Calculated properties

Q: What does HSE06 give for interstitial Cu in rock-salt PbSe (space group Fm-3m) (with the pure elements as reservoirs) (remark: a lower state may be missing; not checked against measurements)?
A: The formation energy for EF in the middle of the band gap is 0.62 eV, the ground-state defect charge for EF − EV = Eg/2 is 1 e and the defect formation energy of the +1 charge state for EF at the valence band edge is 0.26 eV.

Q: What does rev-vdW-DF2 with HSE06 band edges give for Ca replacing Zn in tetragonal ordered Mg0.5Zn0.5Se (space group P-4m2) (ordered compound, μi set to the pure elements) (remark: not converged with the cell's size; not checked against measurements)?
A: The formation energy for EF in the middle of the band gap is -1.72 eV and the ground-state defect charge for EF − EV = Eg/2 is 0.00 e.

Task: estimate the r2SCAN with HSE06 band edges result for Au in an interstitial position in rhombohedral perovskite LaAlO3 (chemical potentials referenced to the elemental phases) (remark: a lower state may be missing; not checked against measurements).
Answer: formation energy for EF in the middle of the band gap 9.41 eV and ground-state defect charge for EF − EV = Eg/2 1 e

Task: estimate the HSE06 result for Ba replacing Al in luzonite Ga0.75Al0.25As (space group P-43m) (ordered compound, μi set to the pure elements) (remark: not checked against measurements).
Answer: formation energy for EF in the middle of the band gap 2.16 eV, ground-state defect charge for EF − EV = Eg/2 -1 e, defect formation energy of the +1 charge state for EF at the valence band edge 2.03 eV, defect formation energy of the 0 charge state for EF at the valence band edge 2.32 eV and defect formation energy of the -1 charge state for EF at the valence band edge 2.99 eV

Q: What does HSE06 give for Ca replacing Mo in alpha-MoTe2 (chemical potentials referenced to the elemental phases) (remark: a hybrid suits this metal reservoir poorly; not checked against measurements)?
A: The formation energy for EF in the middle of the band gap is 0.80 eV, the ground-state defect charge for EF − EV = Eg/2 is -1 e, the defect formation energy of the 0 charge state for EF at the valence band edge is 1.30 eV, the defect formation energy of the -1 charge state for EF at the valence band edge is 1.40 eV and the defect formation energy of the -2 charge state for EF at the valence band edge is 2.22 eV.

Q: What does rev-vdW-DF2 with HSE06 band edges give for Y on Zn's site in Zn4SeS3 (space group P-43m) (an ordered alloy, with the pure elements as reservoirs) (remark: not checked against measurements)?
A: The formation energy for EF in the middle of the band gap is -1.64 eV and the ground-state defect charge for EF − EV = Eg/2 is 1 e.

Task: estimate the r2SCAN+rVV10 with HSE06 band edges result for interstitial P in rhombohedral Bi2Te3 (space group R-3m) (with the pure elements as reservoirs) (remark: a lower state may be missing; not checked against measurements).
Answer: formation energy for EF in the middle of the band gap 1.97 eV and ground-state defect charge for EF − EV = Eg/2 3 e

Q: What does r2SCAN+rVV10 with HSE06 band edges give for vanadium replacing Al in tetragonal ordered AlSb0.5As0.5 (space group P-4m2) (ordered compound, μi set to the pure elements) (remark: not checked against measurements)?
A: The formation energy for EF in the middle of the band gap is 1.16 eV and the ground-state defect charge for EF − EV = Eg/2 is 0.00 e.

Task: estimate the rev-vdW-DF2 with HSE06 band edges result for Ru replacing Al in cubic ordered Ga0.75Al0.25P (space group P-43m) (ordered compound, μi set to the pure elements) (remark: not checked against measurements).
Answer: formation energy for EF in the middle of the band gap 2.57 eV and ground-state defect charge for EF − EV = Eg/2 0.00 e

Task: estimate the r2SCAN+rVV10 with HSE06 band edges result for P replacing Sb in cubic ordered AlSb0.75As0.25 (space group P-43m) (ordered compound, μi set to the pure elements) (remark: not checked against measurements).
Answer: formation energy for EF in the middle of the band gap -0.71 eV and ground-state defect charge for EF − EV = Eg/2 0.00 e

Q: What does HSE06 give for Pt in an interstitial position in tetragonal ordered Ge0.25Si0.75 (space group P-4m2) (ordered compound, μi set to the pure elements) (remark: a lower state may be missing; a hybrid suits this metal reservoir poorly; not checked against measurements)?
A: The formation energy for EF in the middle of the band gap is 1.03 eV, the ground-state defect charge for EF − EV = Eg/2 is 0.00 e and the defect formation energy of the 0 charge state for EF at the valence band edge is 1.03 eV.

Q: What does HSE06 give for Au on Cd's site in Mg3CdTe4 (space group P-43m) (an ordered alloy, with the pure elements as reservoirs) (remark: not checked against measurements)?
A: The formation energy for EF in the middle of the band gap is 1.49 eV, the ground-state defect charge for EF − EV = Eg/2 is -1 e, the defect formation energy of the 0 charge state for EF at the valence band edge is 2.08 eV and the defect formation energy of the -1 charge state for EF at the valence band edge is 2.87 eV.

Q: What does rev-vdW-DF2 with HSE06 band edges give for Cr in an interstitial position in cubic ordered Mg0.125Zn0.875Se (space group F-43m) (ordered compound, μi set to the pure elements) (remark: a lower state may be missing; not checked against measurements)?
A: The formation energy for EF in the middle of the band gap is 2.19 eV and the ground-state defect charge for EF − EV = Eg/2 is 1 e.

Task: estimate the r2SCAN+rVV10 with HSE06 band edges result for Ag replacing Al in cubic ordered In0.75Al0.25As (space group P-43m) (ordered compound, μi set to the pure elements) (remark: not checked against measurements).
Answer: formation energy for EF in the middle of the band gap 2.92 eV and ground-state defect charge for EF − EV = Eg/2 -1 e

Q: What does HSE06 give for Pb replacing Al in tetragonal ordered In0.5Al0.5P (space group P-4m2) (chemical potentials referenced to the elemental phases) (remark: not checked against measurements)?
A: The formation energy for EF in the middle of the band gap is 2.40 eV, the ground-state defect charge for EF − EV = Eg/2 is 1 e, the defect formation energy of the +1 charge state for EF at the valence band edge is 1.26 eV, the defect formation energy of the 0 charge state for EF at the valence band edge is 2.72 eV and the defect formation energy of the -1 charge state for EF at the valence band edge is 4.52 eV.

Q: What does r2SCAN+rVV10 with HSE06 band edges give for As on Sb's site in GaAlSb2 (space group P-4m2) (an ordered alloy, with the pure elements as reservoirs) (remark: not checked against measurements)?
A: The formation energy for EF in the middle of the band gap is -0.41 eV and the ground-state defect charge for EF − EV = Eg/2 is 0.00 e.

Q: What does HSE06 give for Mo replacing Zn in ZnTe (chemical potentials referenced to the elemental phases) (remark: a hybrid suits this metal reservoir poorly; not checked against measurements)?
A: The formation energy for EF in the middle of the band gap is 3.17 eV, the ground-state defect charge for EF − EV = Eg/2 is 0.00 e, the defect formation energy of the +2 charge state for EF at the valence band edge is 2.14 eV, the defect formation energy of the +1 charge state for EF at the valence band edge is 2.36 eV and the defect formation energy of the -1 charge state for EF at the valence band edge is 5.19 eV.

Task: estimate the r2SCAN with HSE06 band edges result for Zr replacing Mg in orthorhombic ordered Mg0.5Zn0.5O (space group Pmc2_1) (ordered compound, μi set to the pure elements) (remark: an unsure finite-size correction; not checked against measurements).
Answer: formation energy for EF in the middle of the band gap -2.62 eV and ground-state defect charge for EF − EV = Eg/2 2 e

Task: estimate the rev-vdW-DF2 with HSE06 band edges result for C replacing Sb in stibnite Sb2S3 (4c Wyckoff site, 5 S neighbors at an average of 2.70 Å, chemical potentials referenced to the elemental phases (Δμi = 0)) (remark: not checked against measurements).
Answer: formation energy for EF in the middle of the band gap 2.89 eV and ground-state defect charge for EF − EV = Eg/2 1 e

Task: estimate the HSE06 result for Ta in an interstitial position in cubic ordered In0.25Al0.75P (space group P-43m) (ordered compound, μi set to the pure elements) (remark: a lower state may be missing; a hybrid suits this metal reservoir poorly; not checked against measurements).
Answer: formation energy for EF in the middle of the band gap 3.52 eV, ground-state defect charge for EF − EV = Eg/2 2 e, defect formation energy of the +4 charge state for EF at the valence band edge 0.80 eV, defect formation energy of the +2 charge state for EF at the valence band edge 1.11 eV, defect formation energy of the +1 charge state for EF at the valence band edge 2.38 eV and defect formation energy of the 0 charge state for EF at the valence band edge 4.20 eV

Task: estimate the rev-vdW-DF2 with HSE06 band edges result for Ce replacing Ta in orthorhombic Ta3N5 (space group Cmcm) (4c Wyckoff site, 6 N neighbors at an average of 2.08 Å, chemical potentials referenced to the elemental phases (Δμi = 0)) (remark: not checked against measurements).
Answer: formation energy for EF in the middle of the band gap 0.74 eV and ground-state defect charge for EF − EV = Eg/2 -1 e

Task: estimate the rev-vdW-DF2 with HSE06 band edges result for vanadium replacing Ge in α-GeSe (space group Pnma) (chemical potentials referenced to the elemental phases) (remark: not checked against measurements).
Answer: formation energy for EF in the middle of the band gap 0.38 eV and ground-state defect charge for EF − EV = Eg/2 0.00 e

Q: What does rev-vdW-DF2 with HSE06 band edges give for Ag on Pb's site in tetragonal PbTiO3 (space group P4mm) (with the pure elements as reservoirs) (remark: not checked against measurements)?
A: The formation energy for EF in the middle of the band gap is 2.09 eV and the ground-state defect charge for EF − EV = Eg/2 is -1 e.

Q: What does r2SCAN+rVV10 with HSE06 band edges give for Pt replacing Cd in cadmoselite (CdSe) (under the most favourable growth conditions for the dopant, Δμ_Pt = -0.2 eV and Δμ_Cd = -0.89 eV relative to the elemental phases) (remark: not checked against measurements)?
A: The formation energy for EF in the middle of the band gap is 2.23 eV.